harmonic transition-state theory on optB88-vdW//rev-vdW-DF2 gives the reaction Ru(C2H5)Cp(CO)2* → Ru(C2H5)(CO)2* + (Cp)* on Ru(0001) precovered with 3.8 NH per nm² (1.59 nm² cell) (remark: the same calculation in rev-vdW-DF2 missed its lab check on clean surfaces' barriers; DFT didn't follow the whole path; may be too fast, as any rise to the separated fragments isn't counted) a log10 of the forward rate constant in s⁻¹ (200 °C) of 6.0, a log10 of the forward rate constant in s⁻¹ (300 °C) of 7.2, a log10 of the forward rate constant in s⁻¹ (400 °C) of 8.1 and a log10 of the reaction probability per collision from the gas (300 °C, if the layer doesn't block it) of 0.0.

HSE06 gives C on Si's site near the interface of nitrided SiO2 on the polar faces of 4H-SiC (0.9 Å into the amorphous SiO2 from interface 2, the C face, (000-1), of 4H-SiC against nitrided SiO2, at a site bonded to 1 C + 3 O) (remark: one site in one model; its depth differs with its charge) a net spin moment (charge state -1) of 1 μB, a length of the C atom's shortest bond, to O (charge state -1) of 1.357 Å, an intrinsic atomic orbital (IAO) charge of the C atom (charge state -1) of 0.52 e and a largest Hirshfeld spin of one atom, on C (charge state -1) of 0.57 μB.